bare Ta(110), ordered monolayer of the carboxylic acid C19H38O2 (R-COOH → RCOO* + ½ H2, R = octadecyl), 3.72 molecules per nm², 2 per cell by rev-vdW-DF2 (remark: a carboxylate has bent over, and binds through its carbon too) -> average number of bonds to the surface 8 per molecule
bare rutile SnO<sub>2</sub>(110), ordered monolayer of the thiol C7H8S (R-SH → RS* + H*, R = benzyl, H* on a surface anion), grafting density 4.66 molecules/nm², 2 per simulation cell by rev-vdW-DF2 (remark: sensitive to the slab's thickness) -> average number of bonds to the surface 1 per molecule, mean molecule–substrate sulfur–tin bond distance 2.56 Å
bare monoclinic ZrO2(001), ordered monolayer of the carboxylic acid C7H6O2 (R-COOH → RCOO* + H*, R = phenyl, H* on a surface anion), 3.73 molecules per nm², 1 per cell by rev-vdW-DF2 (remark: includes a rearrangement of the surface) -> average number of bonds to the surface 3 per molecule, mean molecule–substrate oxygen–zirconium bond distance 2.37 Å
clean AlN(10-10) surface, ordered monolayer of the thiol C12H10S (R-SH → RS* + H*, R = biphenyl-4-yl, H* on a surface anion), grafting density 3.24 molecules/nm², 1 per simulation cell by rev-vdW-DF2 -> average number of bonds to the surface 2 per molecule, mean molecule–substrate sulfur–aluminum bond distance 2.48 Å
pristine Re(0001), ordered monolayer of the thiol C6H6S (R-SH → RS* + ½ H2, R = phenyl), grafting density 4.36 molecules/nm², 2 per simulation cell by rev-vdW-DF2 -> average number of bonds to the surface 3 per molecule, mean molecule–substrate sulfur–rhenium bond distance 2.48 Å
clean GaN(10-10) surface, ordered monolayer of the phosphonic acid C6H2F5O3P (R-PO(OH)2 → RPO3H* + H*, R = pentafluorophenyl, H* on a surface anion), grafting density 2.43 molecules/nm², 2 per simulation cell by rev-vdW-DF2 (remark: protons moved, so the layer isn't quite the equation's product) -> average number of bonds to the surface 2 per molecule, mean molecule–substrate oxygen–gallium bond distance 1.86 Å
pristine Mo(110), ordered monolayer of the phosphonic acid C7H9O3P (R-PO(OH)2 → RPO3H* + ½ H2, R = benzyl), grafting density 4.77 molecules/nm², 2 per simulation cell by rev-vdW-DF2 -> average number of bonds to the surface 2.5 per molecule, mean molecule–substrate oxygen–molybdenum bond distance 2.23 Å
pristine Al(111), ordered monolayer of the carboxylic acid C13H10O2 (R-COOH → RCOO* + ½ H2, R = biphenyl-4-yl), grafting density 4.84 molecules/nm², 2 per simulation cell by rev-vdW-DF2 -> average number of bonds to the surface 2 per molecule, mean molecule–substrate oxygen–aluminum bond distance 1.92 Å